DFT results

clinopyroxene magnesium metagermanate (space group C2/c), (001) surface, film 10.2 angstroms in thickness by PBEsol => ionization potential (IP) 6.34 eV
Ag3Sn, (100)-cut slab, thickness ~7 Å, Au replacing the outermost Ag atoms by PBEsol => work function Φ 4.72 eV
monoclinic Ge4S2SeTe (space group Cm) by PBEsol => min. optical phonon freq. at Γ (imag. as negative) 36.42 cm⁻¹
monoclinic ordered Si0.25Ge0.75 (space group Cc) by GFN1-xTB (tight binding) => electronic DOS in a window of about ±0.4 eV centered on the Fermi energy 0.175 states/eV per atom, mixing energy relative to Si and Ge in the Ia-3 structure -43.01 meV atom⁻¹
SnGe (space group F-43m), (110) surface, 11.0 Å film, hydrogen-capped by PBE => surface energy referenced to the bulk and molecular H2 0.424 J/m^2
BiSb3Se2Te4 (space group Cm), (010) surface, 8.4 Å film by PBE => average nearest-neighbor distance 2.728 angstrom, height difference between the highest and lowest nuclei in the film 11.09 angstrom, minimum distance between any two atoms 2.592 angstrom
In2AlAs2Sb (space group P3m1) by PBEsol => cell length a 4.330 angstrom, c lattice constant 10.56 angstrom
SeTe3TiZr, nanosheet by SevenNet-0 (machine-learned potential) => E_mix (reference: ZrTiSe4 and ZrTiTe4 sheets of the same type) -3.165 meV atom⁻¹
orthorhombic C3Ta2V (space group Immm), (010) surface, film 10.9 angstroms in thickness by PET-MAD-S 1.6 (machine-learned potential) => E_surf 1.56 J/m^2
GeSiO4 (space group P-421m), B substituting for Ge, 1 in 4 by MACE-MPA-0 (machine-learned potential) => ΔE_sub 1.36 eV
θ-Al2O3 (space group C2/m), (100) surface, 5.7 Å film by PBEsol => E_surf 0.71 J/m^2; vs measured: Al2O3 (phase not stated): mean surface energy 0.905 J/m² (polycrystal)
rhombohedral ordered AlAs0.5Sb0.5 (space group R3m), P at the Sb position, 1 of 7 replaced by PET-OMAD-S (machine-learned potential) => ΔE_sub -0.99 eV
CdMgZn2Se2Te2 (space group Cmm2) by r2SCAN (remark: doubtful: it includes the strain energy of another functional's geometry) => mixing energy relative to CdZn3Se2Te2 and CdMg3Se2Te2 in the Cmm2 structure 6.018 meV atom⁻¹
rhombohedral ordered Mg0.5Zn0.5O (space group R-3m), (11-20) surface, film 7.5 angstroms in thickness by PBEsol => E_surf 1.92 J/m^2
α-quartz germanium oxide, (0001) surface, film 7.6 angstroms in thickness by PBE => ionization potential (IP) 8.19 eV
B19 IrMo, (001) surface, film 9.6 angstroms in thickness by vdW-DF-cx (remark: doubtful: it includes the strain energy of another functional's geometry) => E_surf 3.20 J/m^2